We ran r²SCAN+rVV10 shifted to the HSE06 gap on monoclinic Cs1 Ge1 La1 S4 (#11) and found that its direct absorption edge (α = 1 μm⁻¹) is 3.80 eV, its theoretical optical absorption onset relative to Eg is 0.50 eV, its direct absorption edge (α = 10 μm⁻¹) is 4.25 eV, its direct absorption coefficient at 589 nm is 0.00 per μm and its ideal solar cell efficiency for a 0.5 μm thick absorber with direct absorption only is 0.4 %.

When monoclinic Li3 Ni2 O6 Sb1 (#12) is calculated with r²SCAN+U, the Bader volume averaged over Li sites is 3.0 Å3, the Bader volume averaged over Ni sites is 8.7 Å3, the Bader volume averaged over Sb sites is 8.7 Å3 and the Bader volume averaged over O sites is 12.9 Å3.